LDA run on GaN4Sb3 in P-43m, No. 215 finished: heat of formation = 0.56 eV atom⁻¹
PBEsol run on Sn3Bi2 in P-3m1 finished: lowest ω_opt(Γ) (< 0 if imaginary) = 37.26 1/cm